Calculated properties

r2SCAN run on Sr2VCrO5 (Ima2) finished: largest spin moment on one atom = 2.920 μB
PBE run on SnPt3S2Se6, two-dimensional (2D) nanosheet, uniaxial strain of -1.6% parallel to the shortest primitive vector finished: transverse strain in the plane = 0.383 %
vdW-DF-cx run on Cd3ZnTe2Se2 (Amm2, #38) finished: hole mass (harmonic mean over directions) = 0.157 m_e
r2SCAN run on VMoO5 (vanadyl molybdate) (P4/n, #85), under biaxial strain of +1.2% in the (001) plane finished: calculated band gap = 0.37 eV; vs measured: unstrained VMoO5 (P4/n): optical gap 0.9 eV (direct allowed extrapolation, lower of two edges, photoacoustic spectroscopy)
r2SCAN+D3(BJ) run on As2AlB3N6 (P3m1), at 4 GPa finished: change in volume = -6.639 %
LAK run on WCoGe (P3112, #151) finished: density of states within about 0.2 eV of the Fermi level = 0.746 states/eV per atom
PBE run on Li2PtSb (F-43m, #216) finished: elastic constant C44 = 57.04 GPa, Poisson's ratio (Hill average) = 0.337
PET-OMat-S (machine-learned potential) run on Co7Cu3 (Amm2) finished: formation energy = 0.09 eV per atom